Calculations on trigonal Al3PAsSb in P3m1, no. 156 with MS2 yield a hole effective mass (harmonic mean over directions) of 0.285 m₀.

Calculations on trigonal titanium molybdenum chromium nitride (Ti3Mo2CrN6) in P3m1, no. 156 (in the unit cell of Hf3Mo2CrN6) with GGA-PBEsol yield an electronic density of states near the Fermi level (within about 0.4 eV) of 0.520 states/eV per atom, a spin polarization near the Fermi level of 6.79 % and a maximum spin magnetic moment on a single atom of 1.715 Bohr magnetons.